Calculated properties

[r2SCAN+rVV10] amorphous BN with sp² bonding, reaction B-N + NH3 → B-NH2 + H-N of one molecule with one B-N bond, product structure, from one representative bond of length 1.5 Å between the attacked B (bound to 3 N) and the departing N (bound to 3 B, at 114° and 115° to the bond) (remark: the glass is a bond-switching model; other bonds change too): net Bader charge of the boron atom under attack = 2.27 e, Bader charge of the leaving nitrogen = -1.88 e, Bader charge on the N atom of the molecule = -1.74 e, QTAIM charge of the transferred H atom = 0.40 e
[r2SCAN+rVV10] Si₂₈B₆P₄O₇₅ model of BPSG with three B and two P for every 14 Si, reaction B-O + NH3 → B-NH2 + H-O of one molecule with one B-O bond, at the transition state for a representative 1.37 Å B–O bond, attacked B coordinated by 3 O, leaving O by 1 B and 1 Si at 138° to the bond (remark: the glass is a bond-switching model): net Bader charge of the boron atom under attack = 2.40 e, Bader charge of the leaving oxygen = -1.52 e, Bader charge on the N atom of the molecule = -1.54 e, QTAIM charge of the transferred H atom = 0.59 e
[r2SCAN+rVV10] SiBCN (amorphous, 8 at% H, model formula Si₂₈B₂₄N₅₄C₈H₁₀), reaction B-N + H2 → B-H + H-N of one molecule with one B-N bond, at one 1.46 Å bond picked as typical, with the attacked B bonded to 2 N and 1 C, and the leaving N to 2 B and 1 Si at angles of 113° and 137° to the bond, before the molecule comes (remark: the glass is a bond-switching model): net Bader charge of the boron atom under attack = 2.10 e, Bader charge of the leaving nitrogen = -2.26 e
[r2SCAN+rVV10] Si₃₀B₈O₇₂ model of borosilicate glass with four B for every 15 Si, reaction B-O + NH3 → B-NH2 + H-O of one molecule with one B-O bond, post-reaction structure for one representative 1.36 Å bond, target B linked to 3 O, leaving-group O linked to 1 B and 1 Si at 145° to that bond (remark: the glass is a bond-switching model): net Bader charge of the boron atom under attack = 2.37 e, Bader charge of the leaving oxygen = -1.50 e, Bader charge on the N atom of the molecule = -1.61 e, QTAIM charge of the transferred H atom = 0.66 e